Calculated properties

[r2SCAN] InAlN2 (R-3m), -0.8% biaxial strain in the (11-20) plane: cell volume per atom = 10 A^3/atom
[HSE06] Zn5CdS4Se2 (P3m1, trigonal): calculated bandgap = 2.5 eV
[HSE06] ordered RhAsSe0.25S0.75 (R3, rhombohedral): cell volume per atom = 16 A^3/atom
[r²SCAN+rVV10] InCu2LaO4 (P-3m1, trigonal), +3% biaxial strain in the (0001) plane, other dimensions held: strain-induced change in total energy = 19.27 meV/atom, avg. in-plane stress (+ = tension) = 6.086 GPa
[r²SCAN+D3(BJ)] Nb3LiO8 (C2/c, monoclinic): mean clamped-ion dielectric constant = 5.196, long-wavelength index of refraction (isotropic average) = 2.279
[r²SCAN+SOC] Ba2Rh2Zn (R-3m): formation enthalpy = -0.3 eV atom⁻¹
[HSEsol] Ga5AlP6 (P31m): calculated lowest direct bandgap = 2.225 eV
[PBEsol] MgYNiCu (F-43m): wavenumber of the lowest-lying optical phonon at the Brillouin zone centre (negative if imaginary) = 86.61 1/cm, λep = 0.544, conduction-electron mean free path at 300 K = 4.837 nm
[BLYP] ordered In0.5Al0.5As0.5Sb0.5 (P3m1, trigonal): cell volume per atom = 32 A^3/atom
[GW (G0W0 from r²SCAN)] Sc2Si4O11 (P-1, triclinic): calculated bandgap = 7.4 eV
[LDA] Nb2Ca4Se9 (P63/m, hexagonal) (remark: doubtful: it includes the strain energy of another functional's geometry): formation enthalpy = -1.3 eV atom⁻¹
[HSE06] AlNaCs2Br6 (Fm-3m, cubic): formation enthalpy = -1.7 eV atom⁻¹